cubic perovskite CsCdBr$_{3}$ (Pm$\bar{3}$m) by PBE+D3(BJ)+SOC -> m$_{h}$* (harmonic average over directions) 0.690 m₀